ordered CsAuSe₀.₅Te₀.₂₅S₀.₂₅ (Imm2, no. 44); r²SCAN (remark: without LO-TO splitting); highest phonon wavenumber at q = 0 (without LO–TO splitting) 318 cm-1
LaKCsFrI₆ (F-43m, no. 216); r²SCAN (remark: doubtful); directional harmonic mean hole mass ⟨1/mh*⟩⁻¹ 1.416 m_0
Ni₂LaCaSi₄ (Amm2, no. 38), +1% biaxial strain parallel to (100); r²SCAN; longest center-to-vertex distance in the Si coordination polyhedron 2.429 angstrom; ε⊥ (normal to the (100) plane) -0.610 %
ordered BaS₀.₂₅Se₀.₇₅ (Pmmm, no. 47); PBEsol (remark: doubtful); effective mass of electrons 0.40 m_0
AgKO₂ (Cmcm, no. 63); r2SCAN+D4; heat of formation -0.79 eV per atom
Mg5CdS2Se4 (P1); LDA; directional harmonic mean hole mass ⟨1/mh*⟩⁻¹ 0.463 m_0
Sn₃Zn₃SbP₅ (Cm, no. 8); HSE06 (remark: doubtful: it includes the strain energy of another functional's geometry); heat of formation -0.15 eV per atom
Al₂Ga₄P₃As₃ (P-4m2, no. 115), +3% axial strain in the [100] direction; PBEsol; calculated energy band gap 1.03 eV